Computed values

With TPSSh, we obtain for BeCd2HgTe4 (space group I-42m) an enthalpy of mixing ΔH<sub>mix</sub> from the I-42m end members BeCd<sub>3</sub>Te<sub>4</sub> and BeHg<sub>3</sub>Te<sub>4</sub> of 0.646 meV atom⁻¹.